Calculated properties

Crystal & Case & Functional & Aluminum–nitrogen bond length in the adsorbate [angstrom] & Carbon–nitrogen bond length in the adsorbate [angstrom] & Aluminum–hydrogen bond length in the adsorbate [angstrom] \\
\hline
AlH3(N(CH3)3) adsorbed on Al/Ni-terminated NiAl(110) precovered with 3.0 Me-amd per nm² & 1.64 nm² cell, Me-amd: N,N'-dimethylacetamidinate & rev-vdW-DF2 & 2.06 & 1.48 & 1.61 \\